Computed values

- PtNi2Si3 [P4/mmm]: r²SCAN+rVV10 density of states within about 0.2 eV of the Fermi level 0.217 states/eV per atom
- monoclinic La<sub>3</sub>Y<sub>3</sub>Bi<sub>3</sub>Te<sub>2</sub>Se [Cm], pressurized to 4 GPa: HSE density of states within about 0.4 eV of the Fermi level 0.368 states/eV per atom